Computed values

* fluorine solute at the Σ7 CSL symmetric tilt boundary (321)[-111] in fcc rhodium, solute swapped for a Rh atom 0.6 Å from the plane of the boundary, one per 0.81 nm² of boundary area: r²SCAN (remark: this method missed its lab check) segregation energy ΔE_seg from a bulk Rh substitutional site (negative if bound) -1.25 eV